Calculated properties

- CoSi₃Y (I4mm, no. 107), isolated Ga solute atom: r2SCAN change of volume by one atom of Ga 3.2 Å³